Computed values

crystal, space group, system, theory, result
Mo3Ge, P42/nbc, (110) surface, the study of adsorption in HSE06+D4 (starting from r²SCAN's structures), energy of adsorption of hydrogen from D4-corrected HSE06 -0.86 eV; energy of adsorption of nitrogen from D4-corrected HSE06 -0.81 eV; difference in adsorption energies ΔE_ads(H) − ΔE_ads(N) from D4-corrected HSE06 -0.04 eV
Sr2AlO3Br, "P4/nmm, no. 129", -, r2SCAN meta-GGA, formation energy per atom -3.05 eV per atom